* a-InGaO (In:Ga = 2:1), O atom (of a hydroxyl; neighbours Ga at 1.92 Å (which has 5 O), In at 2.11 Å (6 O); H at 0.967 Å; 0.97 Å from the defect) at interstitial H (charge -1; as a hydroxyl; nearest metals Ga at 2.4 Å, In at 2.6 Å, In at 2.6 Å, Ga at 2.8 Å and In at 2.9 Å): r2SCAN (remark: such values missed their lab check; a learned potential made the glass; metals trap two of the electrons, and in HSE06 such forms are almost never as stable as charge +1) ¹⁷O quadrupole coupling constant (C_Q) -6.82 MHz, ηQ 0.79
* amorphous InGaZnO4 (cooled at 3 K/ps), O atom (bonded to 1 In, 1 Ga and 1 Zn; 3.60 Å from the defect) at interstitial H (charge -1; as H on metal; nearest metals In at 1.9 Å, In at 2.0 Å, Ga at 2.7 Å, Ga at 2.8 Å and Zn at 3.0 Å): HSE06 on r²SCAN geometries (remark: such values missed their lab check; a learned potential made the glass; usually not the lowest form at this charge) ¹⁷O quadrupole coupling constant (C_Q) 5.94 MHz
* amorphous form of Ga2O3, O atom (bonded to 4 Ga; 3.22 Å from the defect) at interstitial H (charge +1; as a hydroxyl; nearest metals Ga at 2.3 Å, Ga at 2.4 Å, Ga at 2.4 Å, Ga at 2.8 Å and Ga at 3.0 Å): r2SCAN (remark: such values missed their lab check; a learned potential made the glass) ¹⁷O quadrupole coupling constant (C_Q) -1.89 MHz, ηQ 0.80
* amorphous In2O3, O atom (bonded to 4 In; to 3 In without the defect; 3.78 Å from the defect) at an O vacancy (charge +2; the missing O was bonded to 4 In; nearest metals In at 2.2 Å, In at 2.3 Å, In at 2.3 Å, In at 2.7 Å and In at 3.6 Å): HSE06 on r²SCAN geometries (remark: such values missed their lab check; a learned potential made the glass; includes a lasting rearrangement of the glass) ¹⁷O quadrupole coupling constant (C_Q) 2.41 MHz
* a-InGaO (In:Ga = 3:1), O atom (bonded to 2 In and 1 Ga; 3.48 Å from the defect) at an O vacancy (charge +2; the missing O was bonded to 2 In and 1 Ga; nearest metals In at 2.4 Å, In at 2.5 Å, Ga at 3.0 Å, In at 3.2 Å and Ga at 3.4 Å): LAK on r²SCAN geometries (remark: such values missed their lab check; a learned potential made the glass) ¹⁷O quadrupole coupling constant (C_Q) 5.35 MHz
* a-In–Ga–Zn–O with cation ratio In:Ga:Zn = 2:2:1, O atom (bonded to 1 In, 1 Ga and 1 Zn; 3.06 Å from the defect) at interstitial H (charge -1; as H on metal; nearest metals In at 1.7 Å, Ga at 2.5 Å, Ga at 2.6 Å, Zn at 3.2 Å and Ga at 3.3 Å): HSE06 on r²SCAN geometries (remark: such values missed their lab check; a learned potential made the glass; usually not the lowest form at this charge; includes a lasting rearrangement of the glass; the sign means little, as η is near 1) ¹⁷O quadrupole coupling constant (C_Q) -3.49 MHz
* a-In–Ga–Zn–O with cation ratio In:Ga:Zn = 1:2:1, O atom (bonded to 1 In, 1 Ga and 1 Zn at 1.92 to 2.16 Å), no defects, quench #1: r2SCAN (remark: such values missed their lab check; a learned potential made the glass) ¹⁷O quadrupole coupling constant (C_Q) 5.25 MHz, ηQ 0.51
* a-In–Ga–Zn–O with cation ratio In:Ga:Zn = 1:3:6, O atom (bonded to 1 In and 2 Zn; 2.99 Å from the defect) at an O vacancy (charge 0; the missing O was bonded to 1 In, 2 Ga and 1 Zn; nearest metals Ga at 1.7 Å, Ga at 1.7 Å, Zn at 1.8 Å, In at 2.7 Å and Ga at 3.2 Å): LAK on r²SCAN geometries (remark: such values missed their lab check; a learned potential made the glass; the sign means little, as η is near 1) ¹⁷O quadrupole coupling constant (C_Q) -3.18 MHz
* a-GaZnO (Ga:Zn = 1:1), O atom (bonded to 1 Ga and 2 Zn; 2.80 Å from the defect) at an O vacancy holding one H (charge +1; as H on metal; the missing O was bonded to 2 Ga and 2 Zn; nearest metals Zn at 1.6 Å, Zn at 1.9 Å, Ga at 3.1 Å, Zn at 3.1 Å and Ga at 3.2 Å): LAK on r²SCAN geometries (remark: such values missed their lab check; a learned potential made the glass; includes a lasting rearrangement of the glass) ¹⁷O quadrupole coupling constant (C_Q) 5.21 MHz
* a-In–Ga–Zn–O with cation ratio In:Ga:Zn = 2:1:3, O atom (neighbours Ga at 1.84 Å (which has 4 O), Zn at 1.92 Å (2 O), Zn at 2.08 Å (5 O), Zn at 2.18 Å (4 O); 3.16 Å from the defect) at an O vacancy holding two H (charge 0; as two H on metals; the missing O was bonded to 1 In and 2 Zn; nearest metals Zn at 2.2 Å, In at 2.2 Å, Zn at 2.4 Å, In at 2.9 Å and Zn at 3.2 Å): LAK on r²SCAN geometries (remark: such values missed their lab check; a learned potential made the glass) ¹⁷O quadrupole coupling constant (C_Q) 3.21 MHz, ηQ 0.24
* a-In–Ga–Zn–O with cation ratio In:Ga:Zn = 3:1:1, O atom (bonded to 2 In and 1 Ga at 1.84 to 2.23 Å), no defects, quench #3: LAK on r²SCAN geometries (remark: such values missed their lab check; a learned potential made the glass) ¹⁷O quadrupole coupling constant (C_Q) 5.48 MHz
* a-In–Ga–Zn–O with cation ratio In:Ga:Zn = 4:1:1, O atom (bonded to 3 In; to 3 In and 1 Zn without the defect; 3.50 Å from the defect) at interstitial H (charge -1; as a hydroxyl; nearest metals In at 2.3 Å, Zn at 2.4 Å, In at 2.6 Å, In at 2.7 Å and In at 3.4 Å): r2SCAN (remark: such values missed their lab check; a learned potential made the glass; it may ionize in a larger cell; metals trap two of the electrons, and in HSE06 such forms are almost never as stable as charge +1; includes a lasting rearrangement of the glass) ¹⁷O quadrupole coupling constant (C_Q) 4.46 MHz, ηQ 0.50